| Formula | Method | Remark | Valence band offset ΔE_v (positive if lower in the substrate) [eV] | Conduction band offset ΔE_c (positive if lower in the substrate) [eV] | lab value |
|---|---|---|---|---|---|
| R3m KNO3(11-20) on R-3m MgAl2Se4(0001) | r²SCAN+rVV10 with HSE06 band edges | - | -2.28 | 0.819 | - |
| film of R-3c AlF3 (01-12) on Fm-3m CaO (100) | r²SCAN+rVV10 with HSE06 band edges | - | -8.37 | -2.94 | - |
| film of Fm-3m Na2O (111) on P-3m1 MgBr2 (0001) | r²SCAN+rVV10 with HSE06 band edges | - | 4.00 | 2.14 | - |
| film of P6_3/m Si3N4 (10-10) on R-3m Bi2Te3 (0001), fit 2 | r²SCAN+rVV10 with HSE06 band edges | - | -1.16 | 4.37 | - |
| film of Pnma Sb2Se3 (100) on F-43m CdS (110) | r²SCAN+rVV10 with HSE06 band edges | - | 0.595 | -0.174 | the interface of CdS with Sb2Se3: conduction band offset 0.01 eV (Sb2Se3's edge is the higher, film, from valence band offset and separately derived band gaps, HAXPES Kraut method) |
| film of Fm-3m SrF2 (110) on I4mm BaSrTi2O6 (100) [perovskite (110)] | r²SCAN+rVV10 with HSE06 band edges | - | -3.01 | 2.75 | - |
| film of P4/nmm PbBrF (001) on P4_2/ncm AuI (001), fit 2 | r²SCAN+rVV10 with HSE06 band edges | - | -2.39 | -1.23 | - |
| P63/mmc InGaO3(11-20) on I-42m Cu2CdGeSe4(001) | r²SCAN+rVV10 with HSE06 band edges | - | -1.99 | 0.476 | - |
| film of F-43m InAs (110) on P3_121 Te (10-10) | r²SCAN+rVV10 with HSE06 band edges | - | -0.506 | -0.627 | - |
| film of P4/nmm PrSF (001) on P4/nmm NdSF (001) | r²SCAN+rVV10 with HSE06 band edges | 4f levels left out | -0.123 | -0.0994 | - |
| film of Fm-3m CdF2 (110) on I-42d CaGeN2 (110) | r²SCAN+rVV10 with HSE06 band edges | - | -3.61 | -2.40 | - |
| Pm-3m SrTiO3(110) on P-43m Cu3NbSe4(110), fit 2 | r²SCAN+rVV10 with HSE06 band edges | - | -1.99 | -0.805 | - |